Computed values

According to DFT-r2SCAN, Co₃InN (1 1 0) (space group Pm-3m) (terminated by a half layer of Co over CoInN) has a γ_surf of 1.63 J/m2.
According to r2SCAN with HSE06 band edges, a vacant antimony site in La₃Cu₃Sb₄ (space group I-43d) has an E(0/-) - E_VBM of 0.32 eV and an E_CBM - E(0/-) of 0.22 eV.
At the DFT-r2SCAN level, a neutral Al vacancy in LuMn4Al8 (space group I4/mmm) (site 8i at 0.34 0 0, Al-rich) shows a total magnetic moment change ΔM of 0.0 Bohr magnetons.
According to r2SCAN+rVV10, In₂SiS₃ (1 0 0) (space group P-1) (terminated by In over S) has a mean in-plane tensile surface stress of 0.3 N/m.
According to DFT-HSE06, C on O's site next to Zr on Al's site in α-Al2O3 (space group R-3c) has an E_bind (isolated defects minus complex) for (C_O–Zr_Al)³⁺ from C_O²⁺ + Zr_Al⁺ of -0.31 eV, an E_bind (isolated defects minus complex) for (C_O–Zr_Al)²⁺ from C_O⁺ + Zr_Al⁺ of 0.10 eV, an E_bind (isolated defects minus complex) for (C_O–Zr_Al)⁺ from C_O⁰ + Zr_Al⁺ of 0.42 eV, an E_bind (isolated defects minus complex) for (C_O–Zr_Al)⁰ from C_O⁻ + Zr_Al⁺ of 1.23 eV and an E_bind (isolated defects minus complex) for (C_O–Zr_Al)⁻ from C_O²⁻ + Zr_Al⁺ of 2.08 eV.
At the r2SCAN with HSE06 band edges level, Ti on Al's site in AlN (space group F-43m) (remark: further charges may be stable) shows a number of unpaired electrons in the +1 charge state of 0.00 and a number of unpaired electrons in the 0 charge state of 1.
At the r2SCAN+rVV10 with HSE06 band edges level, Al on Zn's site in ZnIn2Se2S2 (space group P1) (in the growth that favours it most) shows a formation energy with the Fermi level at midgap of -0.03 eV.
According to DFT-HSE06, low cordierite Mg₂Al₄Si₅O₁₈ (1 1 1) (terminated by a half layer of O over O and Mg, from the bulk band edges) has an ionization potential of 8.83 eV.
At the DFT-HSE06 level, the magnesium self-interstitial in cubic Mg₃N₂ (remark: further charges may be stable) shows an E(2+/+) - E_VBM of 2.62 eV, an E_CBM - E(2+/+) of 0.13 eV, an E(+/0) - E_VBM of 2.72 eV and an E_CBM - E(+/0) of 0.03 eV.
At the r2SCAN with HSE06 band edges level, a vacant yttrium site in YP₅O₁₄ (space group C2/c) (site 4e at 0 0.47 0.25) shows a zero-phonon energy for electron capture at a centre of charge -2 of 3.24 eV, a Franck-Condon shift dFC for capture of an electron by a center of charge -2 of 1.49 eV, an average phonon energy for electron capture in charge state -2 of 99 meV, a lower bound on the Huang–Rhys factor S for electron capture in charge state -2 of 15.1, a classical barrier for electron capture by multiphonon emission at a center of charge -2 of 0.51 eV and a peak emission energy Eem for electron capture at charge -2 (if radiative) of 1.75 eV.
According to r2SCAN with HSE06 band edges, substitutional aluminum on the tin site in ordered ZnSn₀.₅Si₀.₅N₂ (space group Pmn2₁) (in equilibrium with the phases into which the crystal would decompose) (remark: further charges may be stable) has a formation energy with the Fermi level at midgap of 0.85 eV.
According to r2SCAN with HSE06 band edges, S on In's site in LaInS3 (space group Pnma) (in the growth that favours it most) (remark: further charges may be stable) has a formation energy with the Fermi level at midgap of 1.53 eV.
According to DFT-HSE06, C on O's site next to Nb on Hf's site in monoclinic HfO2 (space group P21/c) (remark: shallow levels aren't counted) has a minimum stable charge of -3 e.
At the DFT-r2SCAN level, a self-trapped hole in Ba2MgGe2O7 (space group P-421m) shows a polaron self-trapping energy of 0.82 eV, a trap level above the valence band edge of 2.08 eV, an energy cost of the lattice distortion of 1.26 eV and a barrier height for site-to-site hopping of 0.15 eV.
At the r2SCAN with HSE06 band edges level, substitutional fluorine on the oxygen site in SrY₂O₄ (space group Pnma) (site 4c at 0.49 0.25 0.28, in the growth that favours it most) (remark: further charges may be stable) shows an E_f(q = +1, EF = E_VBM) of -3.69 eV.
According to r2SCAN with HSE06 band edges, Ca vacancy in CaGa2As2 (space group P63/mmc) (in the growth that favours it most) (remark: further charges may be stable) has a formation energy with the Fermi level at midgap of -0.28 eV.
At the DFT-r2SCAN level, a vacant phosphorus site adjacent to substitutional carbon on the phosphorus site in zinc-blende InP shows a metastable E(2+/+) - E_VBM of 0.36 eV and a metastable E(+/0) - E_VBM of -0.01 eV.
According to DFT-r2SCAN, Np₂Co₂In (1 0 0) (space group P4/mbm) (terminated by Np over Co) has a Np surface-atom displacement along the outward normal, referenced to the slab center of 0.06 Å.
According to r2SCAN with HSE06 band edges, rhodium on the yttrium site in La₂YRhO₆ (space group P2₁/c) (remark: further charges may be stable) has a ZPL (h⁺ capture at q = -1) of 2.10 eV, an E_rel (h⁺ capture at q = -1) of 0.67 eV, an average phonon energy ⟨ħω⟩ for hole trapping at a defect of charge -1 of 40 meV, a lower bound on the electron–phonon coupling strength (Huang–Rhys S) for hole capture at defect charge -1 of 16.7, a classical barrier ΔEb for non-radiative hole capture in the -1 charge state of 0.76 eV and a luminescence band maximum for radiative capture of a hole by the defect with charge -1 of 1.43 eV.
At the DFT-HSE06 level, LaAlH₆ (11-20) (space group R-3m) (terminated by 2 H over LaAlH₂, from the bulk band edges) shows an EA of 3.00 eV.
At the r2SCAN with HSE06 band edges level, SrTiO₃ (space group R-3c) (remark: By its imaginary polar vibration the perfect crystal would distort at 0 K, and these numbers are for the undistorted form) shows a p-type pinning energy E_pin(p) − E_VBM of 1.08 eV and an n-type doping limit below the CBM of -1.18 eV.
At the DFT-r2SCAN level, Ti₆Pb₂O (10-10) (space group P-3m1) (terminated by TiPb over 2 Ti) shows a mean in-plane tensile surface stress of 1.6 N/m.
According to DFT-HSE06, a random substitutional alloy of CuAlTe₁.₇₉₂S₀.₂₀₈ (space group I-42d) has a computed band gap with SOC of 1.97 eV, a computed bowing constant of the band gap of 2.87 eV and a band gap bowing with SOC of 2.72 eV.
According to DFT-r2SCAN, Rb₂LiGaF₆ (11-20) (space group R-3m) (terminated by 2 F over Rb₂LiGaF₂) has a γ_surf of 0.40 J/m2.
According to DFT-r2SCAN, L12 VPt₃ has a magnitude of the V spin magnetic moment with spin-orbit coupling of 1.68 Bohr magnetons and a total spin magnetization with SOC of 1.42 μB per formula unit.
At the DFT-r2SCAN level, a neutral vacant lithium site in Li₄Al₃Ge₃O₁₂I (space group P-43n) (Li-rich) shows an unrelaxed defect formation energy of 5.35 eV.
According to DFT-HSE06, a carbon interstitial defect adjacent to a substitutional aluminum impurity in c-Si (remark: Al_Si–C_i can rearrange into a lower defect) has a M_tot (q = 0) of 1 Bohr magnetons and a M_tot (q = -1) of 0 Bohr magnetons.
According to PBE0, the oxygen self-interstitial adjacent to substitutional chlorine on the oxygen site in baddeleyite (ZrO₂) (remark: Cl_O–O_i(+3) has rearranged away from the named sites) has an E(3+/+) - E_VBM of 1.44 eV.
At the r2SCAN with HSE06 band edges level, substitutional fluorine on the selenium site in ordered ZnSe₀.₂₅S₀.₇₅ (space group R3m) (in the growth that favours it most) (remark: further charges may be stable) shows an E_f(q = +1, EF = E_VBM) of -0.54 eV, an E_f(q = -1, EF = E_VBM) of 3.47 eV and an E_f(q = -2, EF = E_VBM) of 7.03 eV.
According to DFT-HSE06, Sr₂InIrO₆ (0 0 1) (space group P2₁/c) (terminated by Sr₂O₂ over 2 O, from the bulk band edges) has an EA of 2.34 eV.
According to DFT-HSE06, a random alloy of Cu2ZnGe0.25Sn0.75S4 (space group I-42m) has a computed E_gap of 1.26 eV.
According to DFT-r2SCAN, La₃AgGeS₇ (10-10) (space group P6₃) (terminated by S over S and La, from the bulk band edges) has an ionization potential of 5.91 eV.